Calculated properties

mBEEF predicts that Sr2MgH6 in P-3m1 (+2% [11-20] uniaxial strain, lateral dimensions fixed) (remark: doubtful) has a mean electron mass of 0.45 m_e.

PBEsol predicts that tellurium dioxide in Ima2 (shear strain of +1.5% between the [001] and [100] directions) has a mean electron mass of 0.45 m_e.

HSE06 gives calcium orthoplumbate in I4/mmm a mean electron mass of 0.40 m_e.

optPBE-vdW predicts that Br3F in Cmc21 (at p = 6 GPa) has a mean electron mass of 0.35 m_e.

LDA predicts that carbon dioxide-III has a mean electron mass of 1.65 m_e.

PBEsol predicts that MgZnSn2P4O16 in C2/m (ε_biax = -1.5% in the (001) plane) has a mean electron mass of 0.48 m_e.

mBEEF predicts that Rb2TaNbO6 in Imm2 (lattice fixed to that of K2TaNbO6) has a mean electron mass of 0.49 m_e.

HSE06 predicts that Ba2Cu2Cd2Te5 in P1 (at p = 1.5 GPa) has a mean electron mass of 0.35 m_e.

HSE06+D3(BJ) predicts that C5H10N2Te2 in C2/c (remark: doubtful) has a mean electron mass of 1.78 m_e.

r²SCAN+D3(BJ) gives Ga2SnSi3O11 in P1 (lattice fixed to that of Al2SnSi3O11) a mean electron mass of 0.59 m_e.

mBJ gives Mg2SiGeP2As2 in P1 (P1 atomic arrangement with 58% mixed pairs) a mean electron mass of 0.62 m_e.

LDA gives C6H4Br2O2Se in Pc (at p = 1 GPa) (remark: doubtful) a mean electron mass of 1.04 m_e.

LDA predicts that Li2GeI4 in I4/mmm has a mean electron mass of 0.14 m_e.

r²SCAN+D3(BJ) gives C4H6AuF6N2P in Pa-3 (+2% [110] uniaxial strain, lateral dimensions fixed) (remark: doubtful: the cells may differ in a second way, such as a distortion that only some of them made, so their differences needn't come from the stated change) a mean electron mass of 2.48 m_e.

r2SCAN predicts that Cu3ClI2 in Imm2 has a mean electron mass of 0.21 m_e.

PBEsol predicts that NaO in P63/mmc has a mean electron mass of 0.71 m_e.